Calculated properties

- w-GaN:Gd with Gd at 8.33% of cation sites, (0001) film, +2% biaxial strain, one Ga₄₄Gd₄N₄₈ SQS: PBEsol (remark: the same calculation in HSE06 missed its lab check; 4f levels left out) calculated band gap (counting any defect levels) 1.59 eV
- initially bare Si0.5Ge0.5(100), with buckled dimers (p(2×2)), after adsorbing 6.5 F per nm², reaction HF(g) → F(surface) + 1/2 H2(g), 1.23 nm² cell: HSE06//r²SCAN+rVV10 (remark: r2SCAN+rVV10 missed its lab check on metals; a rebuilt layer, which a real surface needn't reach; one random arrangement of the alloy) ΔEr averaged over coverage from 0 to this value -1.48 eV